compound & space group & system & method & remark & result \\
\hline
low-cristobalite SiO$_{2}$(101) (single-silanol coverage: 4.9 nm⁻²) & - & band of the bend of OH bonded to Si (mixed with the Si-O stretch of OH bonded to Si; one mode per cell) at the reacting site before the step O-MoCl4* + SiH4 → O-MoHCl3* + SiH3Cl (earlier: MoCl5 binds at O-H and loses Cl as HCl), simulation cell of 1.6 nm² & rev-vdW-DF2 & not checked against measurements & infrared intensity (per cell, field normal to the surface) 1.8 km/mol \\
ordered Hf$_{0.5}$Zr$_{0.5}$O$_{2}$ & P-1 & La$_{Hf}$, alloy with ordered site occupancies & r2SCAN & - & displacement of the La atom from the lattice site (charge +1) 0.29 Å \\
zinc-blende CdS & F-43m & vanadium substitutional on Cd, under the most favourable growth conditions for the dopant, Δμ_V = -1.59 eV and Δμ_Cd = -0.55 eV relative to the elemental phases & r²SCAN with HSE06 band edges & the defect may not keep this charge in a larger cell; not checked against measurements & formation energy with Fermi level at valence band top (charge +3) -0.86 eV \\
single In adatom on 4H-SiC(0001) with one H bonded to each top Si atom & - & - & transition-state theory on PBEsol with r²SCAN+rVV10's prefactor & the same calculation in r2SCAN+rVV10 missed its lab check on barriers; only a scale, as the barrier is under 3 kT & rate per path of hopping in the easiest direction (25 °C) 3.2e+11 s⁻¹; rate per path of hopping in the easiest direction (100 °C) 3.7e+11 s⁻¹; rate per path of hopping in the easiest direction (250 °C) 4.5e+11 s⁻¹; rate per path of hopping in the easiest direction (400 °C) 5e+11 s⁻¹ \\
glassy GaF$_{3}$ & - & reaction Ga(HCOO)2* + F* → Ga vacancy + GaF(HCOO)2(g) at a top Ga atom (originally bonded to 5 F), cell area 1.39 nm² & ωB97M-V//r²SCAN+rVV10 & not checked against measurements; one site of one small amorphous model & desorption energy of the etch product 3.14 eV \\
AlNi$_{3}$ & Pm-3m & AuCu₃-type structure, shear strain on (111) in [1-10], with all other stresses allowed to relax & PBEsol & - & true shear stress (at 17.5% shear strain) 5.06 GPa; true shear stress (at 19.2% shear strain) 4.95 GPa; true shear stress (at 21% shear strain) 4.73 GPa \\
Ge(100)-(2×1), with one OH and one H on each dimer, and every OH on the same side of the row & - & N atom (in C6H18N3Ti; bonded to 2 C and Ti; accepting an H bond from O; one of 3 alike) of the adsorbed product of the step O-H* + Ti(NMe2)4 → O-Ti(NMe2)3* + HNMe2, coverage 0.78 per nm² & r²SCAN ΔSCF on r²SCAN+rVV10 geometries & its lab check passed, but had no case like this; the product may have lower forms & core-level N 1s binding energy (from the vacuum level of the adsorbate-free surface, calibrated to one measured line) 402.46 eV \\
NH$_{2}$/NH-terminated β-Si$_{3}$N$_{4}$(0001) (6.0 NH$_{2}$/nm², 6.0 NH/nm²) & - & etch step (*N)2(*NH)Ti(NH2) + HCl(g) → (*N)2(*NH)TiCl + NH3(g) (HCl replacing NH2; Ti in place of the reacting Si atom), in-plane cell area of 1.50 nm² & rev-vdW-DF2//r²SCAN+rVV10 & r2SCAN+rVV10 missed its lab check on barriers; a higher saddle may lie on the way; the saddle covers only a later part of the step & activation barrier (from the start of the path) 0.06 eV; transition-state energy (relative to the separated reactants) -1.28 eV; overall barrier (largest rise from any state to a later one, desorption included) 0.11 eV \\